DFT results

crystal & case & functional & remark & Gibbs energy of the reactant complex relative to the separated reactants (25 °C) [kJ/mol] & Gibbs energy of the first transition state relative to the separated reactants (Si-F forms and 3 H transfers, 25 °C) [kJ/mol] & Gibbs energy of the intermediate relative to the separated reactants (adduct, 25 °C) [kJ/mol] & Gibbs energy of the second transition state relative to the separated reactants (Si-Si breaks and 4 H transfers, 25 °C) [kJ/mol] & Gibbs energy of the product complex relative to the separated reactants (25 °C) [kJ/mol] \\
\hline
Si-Si bond-breaking attack of H$_2$F$_3$⁻(aq) on the Si(SiH$_3$)(OH)$_2$-SiH$_3$ cluster model of silicon & associative pathway, 3 additional explicit waters, etchant concentration 1 mol/L & LC-ωPBE-D3(BJ)/SMD//B3LYP-D4 & this method missed its lab check & 16.6 & 51.6 & 36.9 & 72.3 & -100.7 \\